Simulation summary

Formula & Symmetry & Case & Functional & Remark & Result \\
\hline
Cu2GaPSe4 & I-42m & on the lattice of Cu2GaAsSe4 & r2SCAN & - & average nearest-neighbor distance 2.445 angstrom; average distance from the P site to its 4 nearest neighbors 2.567 angstrom \\
Ag$_2$S$_2$Se$_2$SiZn & Fmm2 & on the lattice of Ag2ZnGeS2Se2 & r2SCAN & - & average nearest-neighbor distance 2.329 angstrom; average distance from the Si site to its 4 nearest neighbors 2.232 angstrom \\
HfSnPtSe6 & R3 & +2.4% biaxial strain in the (0001) plane, other dimensions held & r2SCAN+D3(BJ) & - & average nearest-neighbor distance 2.580 angstrom; minimum first-shell distance around Pt 2.541 angstrom; maximum distance from Pt to its first-shell neighbors 2.541 angstrom \\
AlPd & Pm-3m & on the lattice of PdCu & r2SCAN & - & average nearest-neighbor distance 2.584 angstrom; average distance from the Al site to its 8 nearest neighbors 2.584 angstrom \\
ordered PtSSe$_{0.5}$Te$_{0.5}$ & Pm & +2.25% shear strain between [010] and [100] & r2SCAN+D3(BJ) & - & average nearest-neighbor distance 2.478 angstrom; minimum first-shell distance around S 2.435 angstrom; maximum distance from S to its first-shell neighbors 2.480 angstrom \\
As$_2$BaGeO$_8$ & C2/m & +1% biaxial strain in the (001) plane, other dimensions held & HSE06 & doubtful: two programs disagree under PBEsol & average nearest-neighbor distance 1.785 angstrom; minimum first-shell distance around As 1.655 angstrom; maximum distance from As to its first-shell neighbors 1.709 angstrom \\
MgHfO3 & R3c & on the lattice of MgTiO3 & r2SCAN & - & average nearest-neighbor distance 1.957 angstrom; average distance from the Hf site to its 3 nearest neighbors 1.982 angstrom \\
HfO$_2$Sc & P6$_3$/mmc & on the lattice of ScHfN2 & r2SCAN & - & average nearest-neighbor distance 2.259 angstrom; average distance from the O site to its 6 nearest neighbors 2.262 angstrom \\
ordered W$_{0.25}$Mo$_{0.75}$S$_{1.5}$Te$_{0.5}$ & P3m1 & +2.4% biaxial strain in the (0001) plane, other dimensions held & r2SCAN+rVV10 & - & average nearest-neighbor distance 2.484 angstrom; minimum first-shell distance around S 2.426 angstrom; maximum distance from S to its first-shell neighbors 2.447 angstrom \\
beta-MoSi$_2$ & - & +3.6% shear strain between [1-100] and [0001] & r2SCAN & - & average nearest-neighbor distance 2.534 angstrom; minimum first-shell distance around Si 2.525 angstrom; maximum distance from Si to its first-shell neighbors 2.686 angstrom \\
ordered TaAs$_{0.5}$P$_{0.5}$ & Pmc2$_1$ & on the lattice of Mo2AsP & r2SCAN & - & average nearest-neighbor distance 2.471 angstrom; average distance from the Ta site to its 6 nearest neighbors 2.551 angstrom \\
MgPb$_3$S$_6$Sn$_2$ & P3m1 & on the lattice of MgPb3Sn2Se6 & r2SCAN & - & average nearest-neighbor distance 2.816 angstrom; average distance from the S site to its 6 nearest neighbors 3.028 angstrom \\